We ran Boltzmann equation in PET-MAD, on a structure that the potential relaxed and DFT didn't on GaAgS2 (I-42d, #122) (temperature: 300, grain: 20) and found that its κl,avg (grain size 20 nm, 300 K, MLIP-BTE) is 0.574 W/(m K).
We ran Boltzmann equation in PET-MAD, on a structure that the potential relaxed and DFT didn't on ScLu3O6 (R-3, #148) (temperature: 300, grain: 20) and found that its κl,avg (grain size 20 nm, 300 K, MLIP-BTE) is 2.85 W/(m K).
We ran Boltzmann equation in PET-MAD, on a structure that the potential relaxed and DFT didn't on VZn2N3 (Cmc21, #36) (temperature: 300, grain: 20) and found that its κl,avg (grain size 20 nm, 300 K, MLIP-BTE) is 4.71 W/(m K).
We ran Boltzmann equation in PET-MAD, on a structure that the potential relaxed and DFT didn't on α-Ga4GeO8 (temperature: 300, grain: 20) and found that its κl,avg (grain size 20 nm, 300 K, MLIP-BTE) is 5.45 W/(m K).